First-principles data

Compound & Space group & System & Theory & Remark & Result \\
\hline
SiGe & F-43m & recoiling Ge atom, bonded to 4 Si, 144-atom cell at 0 K, kicked about 3° off [100], 52° from pointing at a bonded neighbour, on a line that passes 1.8 Å from the Si atom 4.2 Å ahead, one trajectory after a recoil of 17.2 eV & RPBE on r2SCAN geometries & not checked against measurements & E$_{stored}$ (relaxed defect configuration) 5.50 eV \\
Ir2Si-terminated MnP-type IrSi(101) / 7.3 Cl atoms per nm² / Ir2Si-terminated MnP-type IrSi(101) junction & - & listed from the bottom up, close-packed rows parallel, the two leads twinned & LAK + Landauer transport & the same calculation in r2SCAN missed its lab check on sharp joins of pure metals; an idealized interface; may not be converged & specific resistance (resistance × area) 8.06 fΩ m²; mean electron reflection probability 65.5 %; Landauer conductance per unit area 0.08127 ×10¹⁵ S/m² \\
Ir & Fm-3m & free-standing 1.11 nm thick (111) film, 5 atomic layers, with 7.8 H atoms/nm² adsorbed in an ordered layer on the top face, 300 K, current along [1-21] & RPBE on rescaled r2SCAN geometries & not checked against measurements & G$_{ball}$/W 21.1 G₀/nm; ballistic conductance per unit area 1.46 ×10¹⁵ S/m²; Sharvin conductance per unit area relative to the bulk value 0.739; bulk-normalized conductivity (CRTA, same τ as bulk) 0.567; G$_{bal}$/G$_{bal}$,clean along the same crystal direction 0.844 \\
bare ruthenium(0001) & - & reaction [C4H7O]* + Ru(PhEt)(Et-chd) → [C4H7O]Ru(PhEt)* + Et-chd (Ru(PhEt)(Et-chd) = (1-ethyl-1,4-cyclohexadiene)(ethylbenzene)ruthenium) at a full inhibitor layer of butanal (bound by butanal → C4H7O* + ½ H2; 3.8 per nm²), less one molecule per cell,, 1.57 nm² cell & r2SCAN+rVV10 & not checked against measurements; a spectator ligand has slipped on or left its metal & reaction energy between isolated reactants and isolated products -0.10 eV \\
H-containing amorphous SiBCN (8 at.% H, simulated as Si$_{28}$B$_{24}$N$_{54}$C$_8$H$_{10}$) & - & reaction Si-N + NH3 → Si-NH2 + H-N of one molecule with one Si-N bond, at one 1.67 Å bond picked as typical, with the attacked Si bonded to 3 N and 1 C, and the leaving N to 3 Si at angles of 124° and 140° to the bond & r2SCAN+rVV10 & this method missed its lab check on reaction energies; the glass is a bond-switching model; other bonds change too; this glass's gap and easiest reactions may be those of defects; the attacked bond doesn't fully break & Δ$_r$E relative to the infinitely separated molecule and glass, negative if exoergic 2.68 eV \\
interstitial H in amorphous In-Ga-Zn-O with an In:Ga:Zn atomic ratio of 5:1:6 & - & 162-atom sample no. 2 & HSE06 hybrid DFT & a learned potential made the glass; the activation energy is too high, to judge by measurements & long-range migration barrier from the lowest-energy site, charge state +1 1.11 eV \\
(101) surface of α-cristobalite SiO$_2$ with 4.9 Q³ silanols per nm² & - & reaction O-H* + SiH2I2 → O-SiHI2* + H2 (first ligand exchange), 1.63 nm² cell & HSE06-D3(BJ)//r2SCAN+rVV10 with a ωB97M-V cluster correction & r2SCAN+rVV10 missed its lab check on barriers & barrier height ΔE‡ referenced to the adsorbed reactant state 1.64 eV; transition-state energy relative to the separated reactants 0.93 eV; back-reaction barrier from the surface-bound products 2.37 eV; overall barrier for reaction and desorption, taken as the largest uphill energy difference from any earlier to any later state 1.64 eV \\
aqueous [Bi(C$_2$H$_5$NO$_2$)(OH)(H$_2$O)$_3$]²⁺ ion & - & distorted pentagonal pyramidal, singlet, ligand bound by 2 carboxyl O, protonated at amine N; ligand, in any protonation state: glycinate & B3LYP-D4/C-PCM with no outer waters & - & length of the shortest bond between Bi and a carboxyl O of the ligand 2.476 Å; longest Bi–O coordination bond length to a carboxyl donor atom 2.559 Å; bond length R(Bi–OH) 2.112 Å; distance from Bi to the nearest coordinated water oxygen 2.498 Å; longest Bi–water bond distance 2.517 Å \\
NiAs-type CuSn & - & r2SCAN structure & r2SCAN + Boltzmann transport with a constant mean free path & this method missed its lab check & 1/(e·abs(mean R$_H$)) at 295 K 10.6 ×10²² cm⁻³; Hall-effect mobility at 295 K per nm of carrier mean free path 0.641 cm²/Vs \\
aqueous-phase conversion of [Fe(H$_2$O)$_6$]³⁺ to [Fe(C$_2$H$_3$O$_3$)(H$_2$O)$_4$]²⁺ by uptake of C$_2$H$_3$O$_3$⁻ and loss of 2 H$_2$O & - & ligand, in any protonation state: glycolate & PBE0-D3(BJ)/SMD//B3LYP-D4 with no outer waters & the same calculation in ωB97M-V/SMD missed its lab check; the method's mean absolute error on like measurements is 8.8 log units & common logarithm of the equilibrium binding constant at 25 °C 14.7 \\
HfO$_2$:Er (Pca2₁, 12.5% cation-site substitution, 3.12% of O sites vacant for charge balance) & - & stress-free, one quasi-random Hf28Er4O62 cell & DFT (PBEsol) & not checked against measurements & cell length a 5.237 Å; cell length b 5.052 Å; c 5.101 Å \\
interstitial O in amorphous InGaZnO4 & - & at a site where it rests at charge 0 as a peroxide ion, with O bonded to Ga at 2.05 Å, and O bonded to In at 2.15 Å, In at 2.21 Å, In at 2.65 Å, Fermi level at the conduction band minimum, against ½O2 & DD-PBE0 & a learned potential made the glass; not checked against measurements, and a related check on crystals missed; a single hole may be bound too weakly; one site in one model & charged-state formation energy (q = -1) 0.21 eV \\
TS(CoCl$_2$ + SiH$_4$ → Co(SiH$_3$)Cl + HCl, gas-phase silylation) & - & quartet path & ωB97X-D3(BJ) & - & bond-forming H···Cl distance 1.42 Å; MBO of the forming H–Cl bond 0.61 \\
Hf$_{0.5}$Zr$_{0.5}$O$_2$:Sr (Pca2₁, 6.25% cation-site substitution, 3.12% of O sites vacant for charge balance) & - & stress-free, one quasi-random Hf15Zr15Sr2O62 cell, uniform polarization reversal with oxygen crossing the cation planes, through Pbcm & DFT-LDA & the same calculation in r2SCAN+rVV10 missed its lab check; real films switch at far lower fields & intrinsic switching field from the maximum slope of the energy path, forward 17.8 MV/cm; ideal coercive field from the steepest point of the switching energy profile, backward 17.9 MV/cm \\
Si(100)-(2×1) with the dangling bond of every dimer atom saturated by one F & - & N atom (bonded to 2 C and Si, and to Si of the surface) of intact adsorbed SiMe3(NMe2), coverage 0.85 per nm² & PBEsol ΔSCF on r2SCAN+rVV10 geometries & its lab check passed, but had no case like this & N 1s XPS binding energy referred to the vacuum level of the surface before adsorption and calibrated to a single measured peak 406.19 eV \\
the gas-phase reaction Al(CH3CH(CH3)O)I2 → AlI2 + CH3CH(CH3)O & - & - & a collision-limit estimate on PBE0-D3(BJ) with Lindemann falloff & not checked against measurements & upper bound on the rate constant as log10(k/s⁻¹), 300 °C, 100 Pa N$_2$ -19.9 \\
pyridine adsorbed on chlorinated monoclinic HfO2(-111), with 2.3 terminal Cl and 6.9 bridging Cl per nm² & - & coverage 0.76 per nm², intact & RPA+rSE@PBEsol//r2SCAN+rVV10 & not checked against measurements & E$_{slab}$+ads − E$_{slab}$ − E$_{ads}$,free -0.51 eV \\
wurtzite ZnO & P63mc & vacancy of Zn next to interstitial H, charge +1, spin 1, about Cs symmetry, nucleus: Zn with 4 O at 1.94 to 2.02 Å, 2.02 Å from the atom with the most spin, mean of 2 alike & r2SCAN on HSE06 geometries & the isotropic part lacks core polarization & ⁶⁷Zn isotropic hyperfine interaction A$_{iso}$ -9.90 MHz; axial component (A∥ − A$_{iso}$)/2 of the ⁶⁷Zn hyperfine tensor 1.22 MHz \\
amorphous Ga$_2$O$_3$ & - & O atom (neighbours Ga at 1.88 Å (which has 4 O), Ga at 1.89 Å (4 O), Ga at 1.95 Å (5 O); 1.97 Å from the defect) at an O vacancy (charge +2; the missing O was bonded to 2 Ga; nearest metals Ga at 2.4 Å, Ga at 2.7 Å, Ga at 3.0 Å, Ga at 3.3 Å and Ga at 3.5 Å), 1 eV broadening, energy scale calibrated to ZnO's measured peak & LAK with a full core hole on r2SCAN geometries & not checked against measurements; a learned potential made the glass & absolute height of the 1st of 3 peaks in the oxygen K-edge absorption spectrum 1.60 Mb; O K-edge XAS peak cross-section (peak 2 of 3) 0.67 Mb; O K-edge NEXAFS cross section at the 3rd of 3 maxima 0.66 Mb \\
Nb & Im-3m & Ca on Nb's site at the top of the slip by 1/2[1-11] on (110) & r2SCAN meta-GGA & - & Bader charge of Ca at the site nearest the fault plane 1.09 e; distance between calcium and its closest atom, for Ca on the site nearest the fault plane 2.942 Å; Bader charge of Ca far from the fault 1.09 e; shortest interatomic distance to Ca at a site far from the fault 3.002 Å; ΔV$_{rel}$ at a site remote from the fault plane 9.6 Å3 \\
gaseous [(AlMe2Cl)2]⁻ & - & doublet, rearranged, anion of: chlorodimethylaluminium dimer & ωB97X-D3(BJ) & - & Al–Al distance 2.779 Å; d$_{min}$(Al–C) 1.976 Å; d$_{min}$(Al–Cl) 2.197 Å \\
amorphous In$_2$O$_3$ & - & hydroxyl's O at interstitial H (charge +1) & HSE06 ΔSCF on r2SCAN geometries & a learned potential made the glass; without the cell's charged background, about 0.2 eV higher per unit of positive charge; some sites aren't minima in HSE06; some sites include a lasting rearrangement of the glass & site-averaged O 1s CLS (16 sites, site BE minus mean O BE in the defect-free film) 1.63 eV; O 1s core-level binding energy shift relative to the O average in the defect-free film (minimum over 16 sites) 0.88 eV; shift in O 1s core-electron binding energy (ΔCEBE) from the O average of the film without defects, maximum of 16 sites 2.38 eV; average O 1s binding energy shift of the 4 O atoms coordinated by 2 In, with respect to the O average in the defect-free film 1.38 eV; average O 1s binding energy shift of the 11 O atoms coordinated by 3 In, with respect to the O average in the defect-free film 1.73 eV \\
TiN(100) (clean surface) & - & reaction [C4H10N]* + Ru(tmm)(CO)3 → [C4H10N]Ru(tmm)(CO)2* + CO (Ru(tmm)(CO)3 = tricarbonyl(trimethylenemethane)ruthenium) at a full inhibitor layer of butylamine (bound by BuNH2 → C4H10N* + ½ H2; 5.6 per nm²), 1.78 nm² cell, gas at 10 Pa & transition-state theory on rev-vdW-DF2//r2SCAN+rVV10 & not checked against measurements; from a constrained structure, not a true saddle; its electronic state is in doubt; the final products' energy is unknown; with estimated vibrations & log10 of net reaction events per site per second at 150 °C, disregarding competing reactions -47.7; log10 of net reaction events per site per second at 250 °C, disregarding competing reactions -39.0; log10 of net reaction events per site per second at 350 °C, disregarding competing reactions -33.1 \\
zirconium trialuminide (Al$_3$Zr) & I4/mmm, no. 139 & W at the Al position, the 4d Al site, D023 structure & DFT (PBEsol) & not checked against measurements & ΔE$_f$ relative to the most stable W site (Al-rich limit set by E$_f$ = 0 for a native defect) 2.43 eV; ΔE$_f$ relative to the most stable W site (Zr-rich limit set by E$_f$ = 0 for a native defect) 0.07 eV; formation energy above that of the most favorable W site, for chemical potentials at the middle of their allowed range 0.70 eV \\